r²SCAN+rVV10//rev-vdW-DF2 gives CH₂CCHCH* → CHCHCCH* + H* on Ru(10-15) (remark: the same calculation in rev-vdW-DF2 missed its lab check) an energy barrier for the surface reaction from the adsorbed initial state of 0.54 eV. RPBE//rev-vdW-DF2 gives Al(CH₃)F* → Al(CH₃)* + F* on Mo(111) an energy barrier for the surface reaction from the adsorbed initial state of 0.49 eV. r²SCAN+rVV10//rev-vdW-DF2 predicts that the reaction Ni(iPr-amd)2* → Ni(CH3CH(CH3)NC(CH3)NC(CH3)CH3)(iPr-amd)* + H* on Ni-terminated δ-Ni2Si(100) (axes b < a < c) (iPr-amd: N,N'-diisopropylacetamidinate) (remark: the same calculation in rev-vdW-DF2 missed its lab check; the barrier may be too low, as DFT didn't follow the whole path) has an energy barrier for the surface reaction from the adsorbed initial state of 0.92 eV and a transition-state energy referenced to the vapour-phase reactant of -2.71 eV. optB88-vdW//rev-vdW-DF2 predicts that the reaction Al(acac)Cl2* → AlCl2* + acac* on Al/Ni-terminated NiAl(110) (acac: acetylacetonate) (remark: the same calculation in rev-vdW-DF2 missed its lab check) has an energy barrier for the surface reaction from the adsorbed initial state of 0.72 eV and a transition-state energy referenced to the vapour-phase reactant of -0.40 eV.